Simulation summary

## chlorine interstitial (Cl_i) in a-In-Ga-Zn-O with In:Ga:Zn = 2:1:2, charge -1, as a chloride ion, with Cl bonded to Zn at 2.36 Å, Zn at 2.46 Å, In at 2.64 Å
r2SCAN results
remark: a learned potential made the glass
maximum harmonic wavenumber ν̃_max of the defect atoms, host held fixed: 266 cm^-1
Bader charge of that Cl: -0.66 e

## F on O's site in amorphous In-Zn oxide (In:Zn = 1:5), charge +1, as a fluoride ion, with F bonded to Zn at 1.96 Å, Zn at 2.17 Å, Zn at 2.20 Å, Zn at 2.39 Å
r2SCAN results
remark: a learned potential made the glass
maximum harmonic wavenumber ν̃_max of the defect atoms, host held fixed: 377 cm^-1
Bader charge of that F: -0.80 e

## interstitial O in amorphous In-Zn oxide (In:Zn = 1:1), charge -2, as an oxide ion, with O bonded to In at 2.08 Å, In at 2.10 Å, In at 2.11 Å
r2SCAN results
remark: a learned potential made the glass
maximum harmonic wavenumber ν̃_max of the defect atoms, host held fixed: 581 cm^-1
Bader charge of that O: -1.29 e

## one H₂O added to a-Ga-Zn-O (Ga:Zn = 1:2), either as a molecule or as 2 OH, charge 0, as two hydroxyls, with O bonded to Ga at 1.98 Å, Zn at 2.06 Å, Zn at 2.11 Å, and O bonded to Zn at 2.03 Å, Zn at 2.08 Å, Zn at 2.09 Å
r2SCAN results
remark: a learned potential made the glass
maximum harmonic wavenumber ν̃_max of the defect atoms, host held fixed: 3715 cm^-1
average Bader charge of those O atoms: -1.29 e